Relaxed structures from a DFT study of the reaction O-H* + O-Sn(OMe)3* → (O)2Sn(OMe)2* + MeOH (later ligand exchange; following O-H* + Sn(OMe)4 → O-Sn(OMe)3* + MeOH; the grafted Sn is bonded to one O and one OH of the surface) on amorphous SiO2 with 4.1 OH per nm²

They can include metastable forms, forms that only their symmetry keeps from distorting, and reference structures, such as a clean host or a free molecule. Many lattices were held, and may come from another functional. Learned potentials proposed many of the starting structures, and made any amorphous part.

A slab (2 C, 16 H, 62 O, 29 Si and 1 Sn atoms), relaxed in r2SCAN+rVV10 with the first 34 atoms held:
110
Lattice="12.0481 0 0 -0.1842 12.0409 0 0 0 27.5" pbc="T T F"
H 6.495 8.504 6
H 1.397 2.37 6.221
H 5.891 4.253 6.189
H 11.44 11.547 6.236
O 0.269 11.59 6.618
O 0.771 2.226 6.933
O 8.161 3.645 7.092
H 10.634 4.226 7.212
Si 6.606 3.958 7.436
Si 6.571 8.685 7.449
Si 0.771 0.764 7.654
O 7.192 10.182 7.744
H 2.94 4.14 7.884
Si 9.444 3.98 8.027
O 5.941 2.668 8.148
O 7.549 7.546 8.092
O 5.076 8.57 8.086
O 2.237 0.405 8.21
O 6.488 5.182 8.481
O 9.145 0.083 8.704
O 11.695 0.874 8.784
O 9.067 5.368 8.81
O 3.884 10.753 8.875
O 9.703 2.679 8.951
Si 7.654 6.183 8.968
Si 7.948 10.878 9
Si 3.326 0.06 9.346
Si 10.2 1.178 9.301
Si 4.285 9.267 9.312
O 8.806 9.659 9.647
O 2.968 8.441 9.835
O 6.863 11.426 10.101
O 5.329 9.28 10.562
O 2.308 11.819 10.685
Si 3.012 4.289 9.335
O 2.992 5.884 9.493
O 4.477 1.166 9.667
Si 5.372 2.521 9.677
O 4.39 3.755 9.989
O 1.817 3.551 10.153
O 7.29 6.413 10.527
Si 2.838 7.027 10.595
O 6.532 2.66 10.831
O 10.374 1.078 10.896
Si 9.21 9.471 11.207
O 1.404 6.79 11.319
O 10.731 9.899 11.457
O 11.746 3.256 11.573
O 4.12 7.056 11.605
Si 1.313 3.282 11.674
O 8.992 7.954 11.687
Si 7.133 11.509 11.714
O 9.092 3.188 11.772
Si 10.48 2.326 11.927
Si 7.631 7.115 11.925
Si 4.953 8.427 11.923
O 8.013 0.884 11.961
Si 7.653 2.447 11.993
Si 2.004 0.255 12.143
O 8.205 10.374 12.098
O 1.944 1.884 12.236
O 0.343 11.708 12.324
O 6.41 8.038 12.473
O 1.724 4.543 12.636
Si 1.182 6.078 12.772
Si 11.502 10.449 12.764
O 5.922 11.441 12.8
O 4.023 9.296 12.905
O 7.893 6.103 13.157
O 0.319 9.205 13.321
O 2.734 11.602 13.287
O 10.739 1.744 13.406
O 11.712 6.079 13.361
O 7.257 2.74 13.547
O 2 7.084 13.766
O 10.454 11.063 13.838
Si 3.367 10.289 14.005
Si 10.41 0.523 14.432
Si 1.199 8.364 14.405
Si 5.95 11.422 14.459
O 8.805 0.671 14.663
Si 8.187 6.683 14.652
O 9.7 7.226 14.725
Si 7.655 1.812 14.863
Si 11.151 6.498 14.856
O 2.31 9.435 14.911
H 7.995 10.711 14.907
O 7.092 10.37 14.973
O 4.544 10.829 14.966
O 6.344 0.865 15.088
H 7.098 8.654 15.102
H 7.452 4.625 15.277
O 7.125 7.688 15.273
O 0.142 7.648 15.429
O 8.075 5.306 15.58
O 11.281 0.621 15.763
O 10.958 5.188 15.768
O 8.109 2.807 16.034
H 11.098 1.391 16.368
Sn 9.542 4.086 16.676
H 0.597 3.59 17.19
O 10.769 2.657 17.276
C 11.992 3.078 17.902
H 9.382 6.948 17.859
H 7.682 6.437 18.014
H 0.443 2.177 18.266
O 9.092 4.926 18.37
C 8.693 6.293 18.41
H 11.789 3.739 18.75
H 8.706 6.598 19.459

A slab (2 C, 16 H, 62 O, 29 Si and 1 Sn atoms), relaxed in r2SCAN+rVV10 with the first 34 atoms held:
110
Lattice="12.0481 0 0 -0.1842 12.0409 0 0 0 27.5" pbc="T T F"
H 6.495 8.504 6
H 1.397 2.37 6.221
H 5.891 4.253 6.189
H 11.44 11.547 6.236
O 0.269 11.59 6.618
O 0.771 2.226 6.933
O 8.161 3.645 7.092
H 10.634 4.226 7.212
Si 6.606 3.958 7.436
Si 6.571 8.685 7.449
Si 0.771 0.764 7.654
O 7.192 10.182 7.744
H 2.94 4.14 7.884
Si 9.444 3.98 8.027
O 5.941 2.668 8.148
O 7.549 7.546 8.092
O 5.076 8.57 8.086
O 2.237 0.405 8.21
O 6.488 5.182 8.481
O 9.145 0.083 8.704
O 11.695 0.874 8.784
O 9.067 5.368 8.81
O 3.884 10.753 8.875
O 9.703 2.679 8.951
Si 7.654 6.183 8.968
Si 7.948 10.878 9
Si 3.326 0.06 9.346
Si 10.2 1.178 9.301
Si 4.285 9.267 9.312
O 8.806 9.659 9.647
O 2.968 8.441 9.835
O 6.863 11.426 10.101
O 5.329 9.28 10.562
O 2.308 11.819 10.685
Si 3.012 4.289 9.335
O 2.992 5.884 9.494
O 4.477 1.166 9.667
Si 5.372 2.521 9.676
O 4.39 3.755 9.989
O 1.818 3.551 10.153
O 7.292 6.411 10.528
Si 2.837 7.027 10.595
O 6.533 2.66 10.829
O 10.376 1.079 10.896
Si 9.21 9.471 11.207
O 1.403 6.791 11.319
O 10.73 9.898 11.458
O 11.747 3.259 11.573
O 4.12 7.056 11.605
Si 1.314 3.283 11.674
O 8.992 7.954 11.688
Si 7.133 11.51 11.714
O 9.092 3.189 11.77
Si 10.481 2.328 11.926
Si 7.632 7.113 11.927
Si 4.953 8.426 11.923
O 8.015 0.885 11.959
Si 7.654 2.447 11.99
Si 2.004 0.254 12.143
O 8.204 10.374 12.098
O 1.942 1.884 12.236
O 0.344 11.707 12.326
O 6.41 8.035 12.472
O 1.726 4.544 12.636
Si 1.183 6.079 12.773
Si 11.501 10.449 12.766
O 5.922 11.445 12.799
O 4.026 9.297 12.905
O 7.897 6.104 13.161
O 0.316 9.204 13.326
O 2.734 11.603 13.287
O 10.739 1.747 13.404
O 11.714 6.078 13.364
O 7.256 2.741 13.543
O 2.001 7.084 13.767
O 10.451 11.064 13.837
Si 3.369 10.29 14.005
Si 10.411 0.525 14.431
Si 1.2 8.364 14.406
Si 5.951 11.427 14.459
O 8.806 0.677 14.664
Si 8.191 6.69 14.654
O 9.705 7.229 14.727
Si 7.654 1.817 14.861
Si 11.154 6.498 14.859
O 2.311 9.437 14.91
H 7.996 10.72 14.906
O 7.094 10.377 14.971
O 4.545 10.832 14.966
O 6.345 0.869 15.087
H 7.102 8.664 15.096
H 7.444 4.642 15.302
O 7.13 7.698 15.269
O 0.147 7.647 15.433
O 8.075 5.32 15.594
O 11.285 0.622 15.758
O 10.96 5.19 15.773
O 8.106 2.817 16.029
H 11.102 1.391 16.365
Sn 9.543 4.088 16.677
O 10.76 2.648 17.271
H 0.553 3.654 17.319
H 9.366 6.934 17.898
C 11.952 3.054 17.963
H 7.673 6.412 18.083
H 0.43 2.142 18.254
O 9.098 4.904 18.383
C 8.693 6.267 18.454
H 11.699 3.624 18.861
H 8.729 6.557 19.507

A slab (2 C, 16 H, 62 O, 29 Si and 1 Sn atoms), relaxed in r2SCAN+rVV10 with the first 34 atoms held:
110
Lattice="12.0481 0 0 -0.1842 12.0409 0 0 0 27.5" pbc="T T F"
H 6.495 8.504 6
H 1.397 2.37 6.221
H 5.891 4.253 6.189
H 11.44 11.547 6.236
O 0.269 11.59 6.618
O 0.771 2.226 6.933
O 8.161 3.645 7.092
H 10.634 4.226 7.212
Si 6.606 3.958 7.436
Si 6.571 8.685 7.449
Si 0.771 0.764 7.654
O 7.192 10.182 7.744
H 2.94 4.14 7.884
Si 9.444 3.98 8.027
O 5.941 2.668 8.148
O 7.549 7.546 8.092
O 5.076 8.57 8.086
O 2.237 0.405 8.21
O 6.488 5.182 8.481
O 9.145 0.083 8.704
O 11.695 0.874 8.784
O 9.067 5.368 8.81
O 3.884 10.753 8.875
O 9.703 2.679 8.951
Si 7.654 6.183 8.968
Si 7.948 10.878 9
Si 3.326 0.06 9.346
Si 10.2 1.178 9.301
Si 4.285 9.267 9.312
O 8.806 9.659 9.647
O 2.968 8.441 9.835
O 6.863 11.426 10.101
O 5.329 9.28 10.562
O 2.308 11.819 10.685
Si 3.001 4.293 9.331
O 2.988 5.889 9.459
O 4.474 1.164 9.662
Si 5.363 2.521 9.674
O 4.374 3.75 9.988
O 1.793 3.586 10.155
O 7.312 6.443 10.526
Si 2.85 7.019 10.575
O 6.513 2.636 10.834
O 10.326 1.086 10.905
Si 9.219 9.485 11.208
O 1.416 6.793 11.302
O 10.705 10.013 11.478
O 11.722 3.253 11.572
O 4.15 7.014 11.562
Si 1.294 3.304 11.676
O 9.013 7.974 11.708
Si 7.105 11.47 11.703
O 9.025 3.162 11.813
Si 10.439 2.342 11.934
Si 7.662 7.104 11.95
Si 4.96 8.395 11.906
Si 7.583 2.432 12.044
Si 2.028 0.285 12.147
O 7.911 0.854 12.073
O 8.213 10.378 12.105
O 1.969 1.919 12.223
O 0.349 11.799 12.382
O 6.41 8.003 12.5
O 1.693 4.565 12.648
O 5.864 11.22 12.708
Si 1.182 6.115 12.765
O 3.932 9.232 12.827
Si 11.455 10.57 12.798
O 7.967 6.041 13.113
O 0.273 9.303 13.3
O 2.793 11.625 13.268
O 10.708 1.796 13.422
O 11.716 6.135 13.361
O 7.109 2.743 13.571
O 1.968 7.159 13.747
Si 3.365 10.258 13.946
O 10.404 11.192 13.89
Si 1.173 8.46 14.36
Si 5.961 11.178 14.357
Si 10.312 0.651 14.497
H 8.02 10.301 14.455
Si 8.321 6.337 14.677
O 9.73 7.153 14.75
O 8.745 0.918 14.816
O 6.198 0.647 14.888
Si 7.352 1.763 14.87
Si 11.24 6.603 14.871
O 2.273 9.509 14.884
O 7.151 10.188 14.861
O 4.586 10.588 14.933
H 7.057 8.111 15.269
O 8.555 4.905 15.354
O 0.128 7.826 15.419
O 7.171 7.166 15.453
O 11.182 0.796 15.843
H 11.129 4.521 15.759
O 11.447 5.41 15.948
O 7.23 2.542 16.274
H 10.901 1.537 16.412
Sn 8.445 3.875 16.979
O 10.213 3.048 17.217
H 6.699 6.28 17.862
H 11.374 4.403 18.31
H 11.835 2.686 18.416
C 10.994 3.382 18.386
H 5.815 4.86 18.491
O 7.908 4.732 18.629
C 6.69 5.503 18.631
H 10.406 3.271 19.301
H 6.63 5.972 19.614

A slab (2 C, 16 H, 62 O, 29 Si and 1 Sn atoms), relaxed in r2SCAN+rVV10 with the first 34 atoms held:
110
Lattice="12.0481 0 0 -0.1842 12.0409 0 0 0 27.5" pbc="T T F"
H 6.495 8.504 6
H 1.397 2.37 6.221
H 5.891 4.253 6.189
H 11.44 11.547 6.236
O 0.269 11.59 6.618
O 0.771 2.226 6.933
O 8.161 3.645 7.092
H 10.634 4.226 7.212
Si 6.606 3.958 7.436
Si 6.571 8.685 7.449
Si 0.771 0.764 7.654
O 7.192 10.182 7.744
H 2.94 4.14 7.884
Si 9.444 3.98 8.027
O 5.941 2.668 8.148
O 7.549 7.546 8.092
O 5.076 8.57 8.086
O 2.237 0.405 8.21
O 6.488 5.182 8.481
O 9.145 0.083 8.704
O 11.695 0.874 8.784
O 9.067 5.368 8.81
O 3.884 10.753 8.875
O 9.703 2.679 8.951
Si 7.654 6.183 8.968
Si 7.948 10.878 9
Si 3.326 0.06 9.346
Si 10.2 1.178 9.301
Si 4.285 9.267 9.312
O 8.806 9.659 9.647
O 2.968 8.441 9.835
O 6.863 11.426 10.101
O 5.329 9.28 10.562
O 2.308 11.819 10.685
Si 3.012 4.298 9.331
O 3 5.893 9.469
O 4.475 1.164 9.662
Si 5.364 2.518 9.667
O 4.385 3.75 9.992
O 1.804 3.585 10.147
O 7.314 6.46 10.523
Si 2.847 7.023 10.584
O 6.549 2.633 10.791
O 10.331 1.084 10.903
Si 9.202 9.484 11.217
O 1.411 6.79 11.304
O 10.677 10.032 11.496
O 11.743 3.257 11.559
O 4.14 7.029 11.579
Si 1.318 3.313 11.674
O 9.007 7.973 11.736
Si 7.091 11.48 11.705
Si 10.48 2.33 11.927
O 9.057 3.165 11.853
Si 4.957 8.407 11.919
Si 7.593 2.426 12.014
Si 7.65 7.108 11.958
Si 2.017 0.29 12.143
O 7.938 0.855 12.059
O 8.174 10.361 12.108
O 1.98 1.923 12.217
O 0.325 11.828 12.364
O 6.402 7.995 12.516
O 1.728 4.572 12.638
O 5.841 11.285 12.703
Si 1.198 6.116 12.778
O 3.954 9.257 12.849
Si 11.432 10.607 12.808
O 7.931 5.984 13.071
O 0.262 9.351 13.312
O 2.765 11.627 13.267
O 10.737 1.812 13.42
O 11.751 6.094 13.41
O 7.083 2.791 13.509
O 1.968 7.192 13.737
H 9.308 3.842 13.763
O 10.37 11.238 13.888
Si 3.367 10.282 13.962
H 7.934 10.225 14.284
Si 1.16 8.485 14.357
Si 5.952 11.265 14.361
Si 10.283 0.693 14.505
Si 8.571 5.798 14.536
O 9.281 4.314 14.607
O 8.739 1.05 14.826
O 9.731 6.89 14.841
O 6.177 0.744 14.871
Si 7.328 1.863 14.856
O 2.275 9.518 14.889
O 7.176 10.35 14.866
O 4.573 10.676 14.939
Si 11.31 6.519 14.951
O 0.106 7.846 15.4
O 11.185 0.787 15.841
O 7.506 5.8 15.751
O 11.652 5.38 16.031
O 7.145 2.716 16.195
H 11.078 1.575 16.383
H 10.949 4.79 16.363
Sn 7.829 4.326 17.013
O 9.721 4.078 17.495
H 5.151 5.653 17.985
H 4.974 3.89 18.217
C 5.448 4.799 18.603
O 6.874 4.662 18.669
C 10.163 4.495 18.802
H 10.415 5.559 18.798
H 11.061 3.92 19.037
H 9.405 4.304 19.567
H 5.101 4.968 19.624
